First-principles data

Task: estimate the r2SCAN meta-GGA result for Co$_2$MgGe$_2$ (I4/mmm).
Answer: compression modulus 127 GPa

Q: What does r2SCAN+U+rVV10 give for the (012) surface plane of Cr$_2$CuNa$_2$O$_8$ (P$\bar{1}$)?
A: The surface energy is 0.4 J m⁻².

Q: What does RPBE give for the (20$\bar{1}$) surface plane of Ti$_5$KSe$_8$ (C2/m) (slab: large)?
A: The hydrogen adsorption energy calculated with the RPBE functional is 0.57 eV, the sulfur adsorption energy calculated with the RPBE functional is -0.34 eV and the hydrogen adsorption energy minus sulfur adsorption energy calculated with the RPBE functional is 0.91 eV.

Task: estimate the r2SCAN meta-GGA result for Mg2CdP2 (I-42d).
Answer: E$_f$ -0.5 eV atom⁻¹

Task: estimate the r2SCAN+rVV10 result for Na26Li2Mg24RhBi25 (P4).
Answer: E$_f$ -0.5 eV atom⁻¹

Task: estimate the GW (G₀W₀@r2SCAN) result for Si4BC4P (R3m).
Answer: calculated E$_{gap}$ 1.2 eV

Task: estimate the r2SCAN meta-GGA result for Hg$_2$Hf$_2$Sc$_3$B$_8$ (P$\bar{3}$m1).
Answer: volumetric mass density 8.82 g/cm3, energy relative to competing phases 32 meV atom⁻¹, energy of cohesion 5.86 eV atom⁻¹ and DOS(E$_F$) 0.35 per eV per atom

Task: estimate the r2SCAN meta-GGA result for D03 Mg$_3$Nd (remark: 4f moments left out).
Answer: net magnetic moment μ 0.0 μ_B/atom

Task: estimate the r2SCAN meta-GGA result for Pt$_4$ThK (R32).
Answer: volume 24 A^3/atom

Task: estimate the r2SCAN meta-GGA result for NaBa4Lu3H6O6 (I4/mmm).
Answer: net magnetic moment μ 0.0 μ_B/atom

Task: estimate the optB86b-vdW result for BeCuTe$_2$ (P$\bar{4}$m2).
Answer: volume 24 A^3/atom

Q: What does r2SCAN meta-GGA give for the (331) surface plane of MgLiAs (F$\bar{4}$3m)?
A: The surface energy is 0.7 J m⁻².

Q: What does r2SCAN meta-GGA give for Co$_2$GeAs$_5$ (P1) (spin polarization neglected)?
A: The volumetric mass density is 6.77 g/cm3, the energy of cohesion is 3.62 eV atom⁻¹ and the DOS(E$_F$) is 0.318 per eV per atom.

Q: What does r2SCAN meta-GGA give for NiLu (Pnma) (elements: metals) (remark: another defect is cheaper)?
A: The ΔE for the lowest-energy site swap of two unlike atoms is 4.25 eV.

Q: What does r2SCAN meta-GGA give for Nb$_2$PdBa$_3$O$_9$ (P$\bar{3}$m1)?
A: The site magnetic moment (max.) is 1.30 μ_B, the μ_0M_s is 0.00 T and the magnetic energy difference ΔE = E$_{other}$ − E$_{FM}$ (lowest-energy other order) is -14 meV per magnetic atom.

Q: What does r2SCAN+U give for Fe$_5$B$_4$O$_{12}$ (P$\bar{1}$)?
A: The OH adsorption free energy is 0.65 eV.

Q: What does r2SCAN+rVV10 give for Cd$_2$Ca$_3$As$_2$Se$_2$ (R$\bar{3}$m)?
A: The E$_f$ is -1.4 eV atom⁻¹.

Q: What does r2SCAN meta-GGA give for VLi$_2$NaSi$_4$O$_{12}$ (P2$_1$)?
A: The E$_f$ is -2.8 eV atom⁻¹.

Q: What does r2SCAN+D4 give for Ga$_9$Sb$_7$Se$_9$ (R3)?
A: The net magnetic moment μ is 0.0 μ_B/atom.

Task: estimate the r2SCAN meta-GGA result for BeB$_2$O$_4$ (R$\bar{3}$).
Answer: E$_f$ -2.7 eV atom⁻¹

Task: estimate the r2SCAN meta-GGA result for CoCu$_2$Sr$_2$O$_2$S$_2$ (I4/mmm).
Answer: μ_0M_s 0.00 T

Task: estimate the r2SCAN meta-GGA result for FePtAl (P63/mmc).
Answer: E$_f$ -0.6 eV atom⁻¹

Q: What does r2SCAN+rVV10 give for the (0001) surface plane of K$_2$Ba$_4$C$_{12}$H$_7$ (P$\bar{3}$m1)?
A: The work function φ is 3.0 eV.

Q: What does r2SCAN meta-GGA give for AuWTa$_2$ (Cmme)?
A: The net magnetic moment μ is 0.0 μ_B/atom.

Task: estimate the r2SCAN+U result for Co$_8$IO$_{31}$FS$_7$ (Cm).
Answer: volume 11 A^3/atom

Task: estimate the r2SCAN meta-GGA result for the (213) surface plane of BiAgF$_4$ (I4$_1$/amd).
Answer: surface energy 0.4 J m⁻²

Q: What does r2SCAN+rVV10 give for a neutral O vacancy in Mn(NO3)2 (Pa-3)?
A: The vacancy-induced change in total magnetic moment is 0.00 μ_B.

Task: estimate the an optimally tuned hybrid (PBE-based) result for Al$_2$AgNaF$_8$ (Amm2).
Answer: short-range HFX fraction α$_{SR}$ (tuned) 48.6 % and position variance ⟨r²⟩ − ⟨r⟩² of the tuning Wannier function 1.72 Å²

Task: estimate the HSE06 hybrid DFT result for SrNiO2 (C2/c).
Answer: calculated smallest direct gap 3.74 eV and calculated band gap in the presence of spin-orbit coupling 3.74 eV

Task: estimate the r2SCAN meta-GGA result for AuSr$_{16}$Tl$_{15}$Br$_{32}$Cl$_{16}$ (P2).
Answer: volumetric mass density 4.72 g/cm3, energy relative to competing phases 41 meV atom⁻¹ and energy of cohesion 3.51 eV atom⁻¹

Task: estimate the r2SCAN+rVV10 result for the (10-11) surface of Ba2CuSi3 (P6/mmm).
Answer: work function φ 2.8 eV

Task: estimate the r2SCAN meta-GGA result for NiCs$_2$As$_2$ (Cmcm).
Answer: volumetric mass density 4.86 g/cm3, energy relative to competing phases -34 meV atom⁻¹ and energy of cohesion 2.90 eV atom⁻¹